WC run on rock-salt ZrN (Fm-3m, No. 225), (001) biaxial strain, ε = -1.2% finished: DOS within ~0.2 eV of E_F = 0.329 states/eV per atom, Fermi velocity averaged over the Fermi surface = 10.16 10⁵ m/s
LDA run on cubic Ca2 Fe1 I6 (Fm-3m, No. 225) finished: mean atomic volume = 31 Å^3/atom
PBE run on Sc2InN3 (C2/m), C2/m order with 50% unlike pairs finished: mean atomic volume = 12 Å^3/atom
PBE run on orthorhombic O6 Sr2 Ti1 Zr1 (Amm2, No. 38) finished: computed band gap = 2.9 eV
SevenNet-0 (machine-learned potential) run on tetragonal Al2 Co1 Cu1 Ru2 (P4/mmm, No. 123) finished: bulk modulus B_0 = 212 GPa
LDA run on Ga3AlAs4 (P3m1), +3.6% uniaxial strain along [0001], other dimensions held finished: total energy per atom referenced to zero strain = 13.71 meV per atom, stress along the uniaxial loading direction (positive for tension) = 5.318 GPa
GFN1-xTB (tight binding) run on W4S3Se5 (P3m1), P3m1 order with 25% unlike pairs finished: ΔE relative to the P3m1 ordered structure (30% unlike pairs) = -4.072 meV per atom
r2SCAN+rVV10 run on cubic Al1 Li2 Tl1 (Fm-3m, No. 225) (remark: doubtful) finished: wavenumber of the lowest-lying optical phonon at the Brillouin zone centre (negative if imaginary) = 126.6 cm⁻¹